According to HSE12, the (1 0 1) surface of tetragonal Bi2Fe (I4/mcm) (film 4.4 angstroms in thickness) (remark: doubtful: it includes the strain energy of another functional's geometry) has a surface energy of 0.45 J/m².